At the N12-SX level, a free-standing 2D crystal of TiSn2S6 shows a VBM depth below vacuum of 7.35 eV.

At the MACE-MPA-0 (machine-learned potential) level, tetragonal Sc3Ru2Au [P4/mmm] shows an average volume per atom of 17.6 Å³ per atom.

According to r²SCAN, a neutral tellurium vacancy defect (Vac_Te) (next to 2 Hf and 1 Ti) in a sheet of Hf2ZrTiTe8 (36-atom supercell) has a separation of the outermost nuclei along the surface normal of 3.723 Å, an average nearest-neighbor outward relaxation at the defect site of 0.387 Å and a displacement d_max of the most displaced host atom of 0.437 Å.

At the BLYP level, a (100)-oriented film of Fe10Si (roughly 10 angstroms thick) shows a theoretical Eg of 0.00 eV.

At the LDA level, a (11-20) slab of rhombohedral Ba2N (dibarium nitride) [R-3m] (thickness t = 3.9 Å) (remark: doubtful: it includes the strain energy of another functional's geometry) shows a surface energy σ of 0.27 J/m2.

According to HSE, gallium replacing boron (Ga_B) (site 2 of 2) in orthorhombic Al2B3N5 [Imm2] (1/15 substitution) (remark: doubtful: it includes the strain energy of another functional's geometry) has a substitution energy E_sub of 1.65 eV.

According to HSE, silicon replacing phosphorus (Si_P) in orthorhombic B4N3P [Amm2] (1/8 substitution) (remark: doubtful: it includes the strain energy of another functional's geometry) has a substitution energy E_sub of 2.98 eV.

At the r²SCAN level, tungsten replacing scandium (W_Sc) in tetragonal Sc4IrZn3 [P4/mmm] (1/16 substitution) shows an a of 4.632 Å, a lattice parameter c of 6.576 Å, a ⟨d⟩ from the doped site to its 14 NNs of 2.969 Å and a volume change per atom of -1.286 %.

According to GGA-PBEsol, carbon replacing nitrogen (C_N) (next to 5 Hf and 1 Ti) in monoclinic Hf2TiN3 [P2_1/m] (1/12 substitution) has a D(E) averaged from about 0.4 eV below to about 0.4 eV above EF of 0.345 states/eV per atom.

At the MGGAC level, rhombohedral SbAsP6 [R3] shows a CBM effective mass of 0.74 m_e.

According to BLYP+D3, a (100) slab of orthorhombic Ag3AsS4 (silver thioarsenate) [Pmn2_1] (thickness t = 11.6 Å) has a VBM depth below vacuum of 5.27 eV.

According to GGA-PBEsol, a neutral Cu-on-Mn antisite in LiCu3MnS4 [P-43m] (36-atom cell) has an average nearest-neighbor outward relaxation at the defect site of 0.128 Å and a displacement d_max of the most displaced host atom of 0.128 Å.

According to GGA-PBEsol, a (100)-oriented film of YTi2Ir2 (≈8-Å-thick layer, indices in the ordered crystal's lattice basis) has a work function Φ of 3.89 eV.

According to PET-OMat-S (machine-learned potential), rhombohedral Co4Pd8Ni3Pt [R3m] has an E_f of 0.01 eV atom⁻¹.

According to r2SCAN+D4, fluorine replacing oxygen (F_O) (site 2 of 4) in JBW zeolite silica (1/24 substitution) (remark: doubtful: the cell's symmetry or starting geometry may have kept it from a lower structure) has a largest atomic spin magnetic moment of 0.139 μ_B.

At the r²SCAN level, monoclinic Co2Ru4Ni6Cu3 [C2/m] shows a magnetic moment of 0.47 μB per atom.

According to WC, the (110) surface of In2GeS [I-42d] (8.5 Å film) has an electron affinity χ of 3.86 eV.

At the rVV10 level, trigonal RuPdPtO6 [P312] shows a magnetic moment of 0.22 μB per atom.

According to HSE, trigonal GaBN2 [P3m1] has an a of 2.876 Å, a lattice parameter c of 4.767 Å, a theoretical density of 5.278 g/cm3, a mean nearest-neighbour (NN) spacing of 1.649 Å and a shortest interatomic distance of 1.502 Å.

At the r²SCAN level, a neutral cesium vacancy defect (Vac_Cs) (14-fold site) in rhombohedral Cs3Ag3P2 [R-3m] (32-site supercell, all Δμ = 0 relative to the elemental phases) shows a formation enthalpy of 1.97 eV.

According to GGA-PBEsol, hexagonal Y6GaSn2 [P-62m] has a lowest zone-center optical phonon frequency (negative if imaginary) of 58.84 cm-1.

At the r2SCAN+D3(BJ) level, the orthorhombic YSc2N3(100) surface [Cmcm] (thickness t = 5.7 Å) shows a surface energy σ of 1.88 J/m2.

According to rMS-RPBEl, a neutral gold vacancy defect (Vac_Au) (site 1 of 3) in tetragonal Ba2Au4In3Sb [P-4m2] (30-site supercell, all Δμ = 0 relative to the elemental phases) (remark: doubtful: it includes the strain energy of another functional's geometry) has a formation enthalpy of 0.76 eV.

According to optB88-vdW, bismuth replacing sulfur (Bi_S) in zinc-blende beryllium sulfide (1/27 substitution) (remark: doubtful: the moment doesn't fit the electron count, so bands are partly filled on this k-mesh) has a total spin magnetic moment of the cell of 0.780 μ_B and a largest atomic spin magnetic moment of 0.330 μ_B.

At the r²SCAN level, tin replacing iron (Sn_Fe) in L10 NiFe (1/16 substitution) (remark: doubtful: it includes the strain energy of another functional's geometry) shows a substitution energy E_sub of 0.56 eV.

At the GGA-PBEsol level, IrF4 [Fdd2] shows a D(E) averaged from about 0.2 eV below to about 0.2 eV above EF of 0.685 states/eV per atom, a spin polarization P close to the Fermi level of -89.80 % and a largest atomic spin magnetic moment of 0.505 μ_B.

According to r²SCAN, Ru substituting for Si in cubic CaSiO3 perovskite [Pm-3m] (1 in 7) has a substitution energy E_sub of 6.52 eV.

At the HSE level, the (11-20) surface of ScTe [P63/mmc] (4.1 Å film) shows a D(E) averaged from about 0.4 eV below to about 0.4 eV above EF of 0.577 states/eV per atom.

According to r²SCAN, tellurium replacing sulfur (Te_S) (site 4 of 4) in monoclinic Hg2ZnS2Se [Cm] (1/12 substitution) has an a of 13.75 Å, a cell length b of 4.113 Å, a lattice parameter c of 11.86 Å, a ⟨d⟩ from the doped site to its 4 NNs of 2.696 Å and a volume change per atom of 1.964 %.

According to PET-MAD-S 1.6 (machine-learned potential), the tetragonal Ti3InAl2(101) surface [P4/mmm] (thickness t = 8.4 Å) has a surface energy σ of 1.92 J/m2.

According to OFR2, B2 CoGa [Pm-3m] has a D(E) averaged from about 0.4 eV below to about 0.4 eV above EF of 0.618 states/eV per atom.

According to LDA, neutral antisite aluminum on the niobium sublattice (Al_Nb) in triclinic TiAlNb2C4 [P-1] (32-atom supercell) has a D(E) averaged from about 0.4 eV below to about 0.4 eV above EF of 0.217 states/eV per atom.